First-principles data

AuAlS$_{2}$ (space group R$\bar{3}$m, rhombohedral) | r2SCAN | 1D u$_{rms}$(Au) at 0 K 0.040 Å | 1D u$_{rms}$(Al) at 0 K 0.051 Å | 1D u$_{rms}$(S) at 0 K 0.046 Å